Calculations on Fe4SeTe3 [P1] with r2SCAN+rVV10 yield a shortest Fe–Se bond length of 2.42 angstrom, a Fe–Fe nearest-neighbor distance of 2.56 angstrom and a shortest Fe–Te bond length of 2.59 angstrom.
Calculations on Sc2Zn2Ga3 [Cmcm] with r2SCAN meta-GGA yield a Ga–Ga nearest-neighbor distance of 2.37 angstrom, a shortest Zn–Ga bond length of 2.43 angstrom and a shortest Sc–Ga bond length of 2.90 angstrom.
Calculations on Ca4Cl2Se3 [C2/m] with r2SCAN+rVV10 yield a shortest Ca–Cl bond length of 2.79 angstrom and a shortest Ca–Se bond length of 2.86 angstrom.
With r2SCAN meta-GGA, we obtain for Mo3VW2 [Cmmm] a Mo–Mo nearest-neighbor distance of 2.70 angstrom, a shortest V–Mo bond length of 2.70 angstrom and a shortest W–Mo bond length of 2.71 angstrom.
With r2SCAN meta-GGA, we obtain for Ba3HfO9Ru2 [P63/mmc] a shortest Ru–O bond length of 1.99 angstrom, a shortest Hf–O bond length of 2.07 angstrom and a shortest Ba–O bond length of 2.88 angstrom.
With r2SCAN+rVV10, we obtain for CsMgPuS3 [Cmcm] a shortest Mg–S bond length of 2.40 angstrom, a shortest Pu–S bond length of 2.81 angstrom and a shortest Cs–S bond length of 3.55 angstrom.
With r2SCAN meta-GGA, we obtain for CaNi5P3 [Cmcm] a shortest Ni–P bond length of 2.14 angstrom and a shortest Ca–P bond length of 3.01 angstrom.
Calculations on monoclinic dysprosium oxide with r2SCAN meta-GGA yield a shortest Dy–O bond length of 2.19 angstrom.
With r2SCAN+rVV10, we obtain for K3Se3TaTe [R3m] a shortest Ta–Se bond length of 2.39 angstrom, a shortest Ta–Te bond length of 2.68 angstrom and a shortest K–Se bond length of 3.31 angstrom.
With r2SCAN+U+rVV10, we obtain for Cl6Cr2K [P-31m] a shortest Cr–Cl bond length of 2.42 angstrom and a shortest K–Cl bond length of 3.07 angstrom.
With r2SCAN meta-GGA, we obtain for Pr(HCO2)3 (praseodymium formate) [R3m] a shortest H–C bond length of 1.10 angstrom, a shortest C–O bond length of 1.25 angstrom and a shortest Pr–O bond length of 2.48 angstrom.
Calculations on GaMg14Sb [Amm2] with r2SCAN meta-GGA yield a shortest Mg–Ga bond length of 3.10 angstrom, a Mg–Mg nearest-neighbor distance of 3.11 angstrom and a shortest Mg–Sb bond length of 3.12 angstrom.
With r2SCAN meta-GGA, we obtain for Cs3F7Tc [P4/mbm] a shortest Tc–F bond length of 1.94 angstrom and a shortest Cs–F bond length of 2.96 angstrom.
Calculations on GaMn4Ti3 [P4/mmm] with r2SCAN meta-GGA yield a shortest Mn–Ga bond length of 2.64 angstrom and a shortest Ti–Mn bond length of 2.66 angstrom.
With r2SCAN+rVV10, we obtain for Ge3Se2TeY6 [C2/m] a shortest Y–Ge bond length of 2.84 angstrom, a shortest Y–Se bond length of 2.99 angstrom and a shortest Y–Te bond length of 3.07 angstrom.
With r2SCAN meta-GGA, we obtain for Nb8Ir [I4/mmm] a shortest Nb–Ir bond length of 2.80 angstrom and a Nb–Nb nearest-neighbor distance of 2.81 angstrom.
With r2SCAN meta-GGA, we obtain for Ga16Mg13 [I-43m] a Ga–Ga nearest-neighbor distance of 2.64 angstrom and a shortest Mg–Ga bond length of 2.88 angstrom.
Calculations on YPtGa5 [P4/mmm] with r2SCAN meta-GGA yield a shortest Pt–Ga bond length of 2.57 angstrom, a Ga–Ga nearest-neighbor distance of 2.76 angstrom and a shortest Y–Ga bond length of 2.97 angstrom.
With r2SCAN meta-GGA, we obtain for Ba3Ga2NbO9 [P-3m1] a shortest Nb–O bond length of 2.00 angstrom, a shortest Ga–O bond length of 2.01 angstrom and a shortest Ba–O bond length of 2.82 angstrom.
Calculations on IrLa7Pt4 [Cm] with r2SCAN meta-GGA yield a shortest La–Ir bond length of 2.87 angstrom and a shortest La–Pt bond length of 2.94 angstrom.
Calculations on HfMg2Pd9 [P4/mmm] with r2SCAN meta-GGA yield a shortest Mg–Pd bond length of 2.77 angstrom, a shortest Hf–Pd bond length of 2.79 angstrom and a Pd–Pd nearest-neighbor distance of 2.79 angstrom.
Calculations on Fe5Pt4Rh [Pmmm] with r2SCAN meta-GGA yield a shortest Fe–Rh bond length of 2.62 angstrom and a shortest Fe–Pt bond length of 2.65 angstrom.
Calculations on CeH2NiP [P63/mmc] with r2SCAN meta-GGA yield a shortest Ni–H bond length of 1.57 angstrom, a shortest Ni–P bond length of 2.32 angstrom and a shortest Ce–H bond length of 2.38 angstrom.
With r2SCAN meta-GGA, we obtain for B4La5N9 [Pbcm] a shortest B–N bond length of 1.42 angstrom and a shortest La–N bond length of 2.40 angstrom.